crystal	space group	case	theory	linear-response Curie temperature TC [K]	expt.
AgMnTe2	I-42d, No. 122	transition: Curie	r²SCAN linear response, Monte Carlo	517	-
bcc Fe	-	transition: Curie	PBE linear response, Monte Carlo	772	Curie temperature = 768 °C, or 1041 K (99.99% pure)
CsFeO2	P63mc, No. 186	transition: Curie	r²SCAN linear response, Monte Carlo	1067	-
CoF6LiPd	Cmmm, No. 65	transition: Curie	r²SCAN linear response, Monte Carlo	233	-
hexagonal Laves phase Be2Fe	-	transition: Curie	PBE linear response, Monte Carlo	928	Curie temperature = 520 °C (hexagonal MgZn2 type)
Mn2Si2Zr	I4/mmm, No. 139	transition: Curie	PBE linear response, Monte Carlo	480	-
Cr3CuO6	R3, No. 146	transition: Curie	r²SCAN linear response, Monte Carlo	497	-
orthorhombic MnNiSi	-	transition: Curie	r²SCAN linear response, Monte Carlo	862	Curie temperature = 615 K (TiNiSi type)
Fe2O3	C2/c, No. 15	transition: Curie	r²SCAN+U linear response, Monte Carlo	756	Fe2O3 (maghemite): Curie temperature = 600 °C (approximate)
Mn2Se4Zn	Fd-3m, No. 227	transition: Curie	PBE linear response, Monte Carlo	267	-
CCo3Mn	Pm-3m, No. 221	transition: Curie	r²SCAN linear response, Monte Carlo	891	-
NiPtO2	R-3m	transition: Curie	r²SCAN linear response, Monte Carlo	396	-